First-principles data

formula, symmetry, system, theory, remark, result
GaInP₂, "Cmmm, orthorhombic", at 3 GPa, PBEsol, doubtful, static dielectric constant ε0 12.0
Ca₂SbI, "R3̄m, rhombohedral", -, PBEsol, -, hole conductivity effective mass (directional harmonic mean) 0.455 m0; Voigt–Reuss–Hill shear modulus 16.15 GPa; Young's modulus (Voigt–Reuss–Hill average) 40.62 GPa; elastic constant C11 54.37 GPa; elastic constant C12 18.49 GPa
SrZrPd2, P4/mmm, -1% biaxial strain in the (001) plane, MN12-SX, -, density of states within about 0.2 eV of the Fermi energy 0.523 states/eV per atom; Fermi velocity averaged over the Fermi surface 5.072 10⁵ m/s
Cs2Nb2TeSSe4, P1, -, r²SCAN, -, Voigt–Reuss–Hill shear modulus 7.41 GPa; Young's modulus (Voigt–Reuss–Hill average) 19.07 GPa; Poisson's ratio (Voigt–Reuss–Hill average) 0.286; vL (polycrystal) 2.372 km/s; vt (polycrystal) 1.298 km/s; Debye temperature from elastic wave velocities 131.7 K
HgSn₂Pb₃Te₆, "C2/m, monoclinic", -, SG4, -, average volume per atom 31.1 A^3/atom
Al₄CdP₄Te, "R3m, rhombohedral", under uniaxial strain of +1% in the [112̄0] direction, HISS, -, average volume per atom 22.6 A^3/atom
MgCa₃O₄, "Cmmm, orthorhombic", -, rigid-ion Morse (force field), -, average volume per atom 12.7 A^3/atom
Ag2H6N2IBr, Pm, -, TM, -, ΔHf -0.36 eV atom⁻¹
Y₂CuS₃, "P3̄m1, trigonal", -, PBEsol, doubtful: the cell is unstable against strain in DFT, elastic constant C11 134.7 GPa; elastic constant C12 83.02 GPa; elastic constant C13 67.27 GPa; elastic constant C33 136.0 GPa; elastic constant C44 -2.81 GPa
BeCaSbH, "P3m1, trigonal", -, PBEsol on HSE06 bands + SOC, -, "one-third of the trace of the electron mobility tensor at room temperature 92.33 cm²/Vs; electron mobility in the ab plane at room temperature 106.8 cm²/Vs; electron mobility (∥ c, 300 K) 63.29 cm²/Vs; 300 K hole mobility μp, avg. over crystal directions 227.9 cm²/Vs; basal-plane hole mobility at room temperature 296.4 cm²/Vs; hole mobility parallel to c at room temperature 90.93 cm²/Vs"
AlIn₅Sb₆, "R3, rhombohedral", -, PBEsol, -, elastic constant C44 17.46 GPa; Poisson's ratio (Voigt–Reuss–Hill average) 0.291; Vickers hardness (empirical model) 3.224 GPa; vL (polycrystal) 3.633 km/s; vt (polycrystal) 1.974 km/s; Debye temperature from elastic wave velocities 203.1 K
AgCuSc2Se4, I-42m, "+1.5% uniaxial strain along [001], other dimensions held", PBEsol, without LO-TO splitting, highest-frequency Γ mode without LO–TO splitting 267 cm-1
ScGd₃C, "Pm3̄m, cubic", -, PBEsol, without LO-TO splitting, highest-frequency Γ mode without LO–TO splitting 247 cm-1
MgTi2O4, Fd-3m, -, PET-OMat-S (machine-learned potential), without LO-TO splitting, highest-frequency Γ mode without LO–TO splitting 619 cm-1
Cu₄YSi₂, "I4/mmm, tetragonal", -, TM, -, density of states within about 0.2 eV of the Fermi energy 0.301 states/eV per atom
Al₂CdSiN₄, "I4̄2m, tetragonal", at 10 GPa, HSE06, -, average volume per atom 10.5 A^3/atom